Calculated properties

Mg4Pd3In (P4/mmm); rMS-RPBEl; density of states within about 0.4 eV of the Fermi level: 0.341 states/eV per atom
2H epsilon-GaSe, Se-site Pt (Pt_{Se}) (site 2 of 2), site fraction 1/16; r2SCAN+rVV10+SOC (remark: doubtful: it includes the strain energy of another functional's geometry); substitution energy: 1.97 eV
Ti6Ni7 (R-3m); PBEsol; bulk modulus: 181 GPa
Ba5SSe4 (Immm), (100) surface, 6.9 Å film; MACE-MPA-0 (machine-learned potential); surface energy: 0.66 J/m2
Tl2ZrBr6 (R-3), sheet, 2 layers; mTASK; theoretical smallest direct gap: 3.937 eV
Ag2Cu2In (R-3m), (10-11) face, 5.0 Å thick layer; PET-OMat-S (machine-learned potential); surface energy: 0.61 J/m2
La2AgIn3 (P3m1); HSE06; density of states within about 0.4 eV of the Fermi level: 0.239 states/eV per atom
ThIr2Ge2 (Cmme), Ge-site As (As_{Ge}) (5-fold site), site fraction 1/12; HSE06; density of states within about 0.4 eV of the Fermi level: 0.373 states/eV per atom
Ba2Au4AgSi3 (C222), Si-site Ge (Ge_{Si}) (5-fold site), site fraction 1/9; PBEsol; substitution energy: -0.09 eV
NbWMo2C2 (P21), (001) face, 18.2 Å thick layer; r²SCAN; surface energy: 3.29 J/m2
Ba2AuSe (Pmmn), (100) face, 9.1 Å thick layer; HSE06; density of states within about 0.2 eV of the Fermi level: 0.507 states/eV per atom
HfAg3S4 (P-43m), Hf-site Sc (Sc_{Hf}), site fraction 1/4; PBEsol; substitution energy: 1.03 eV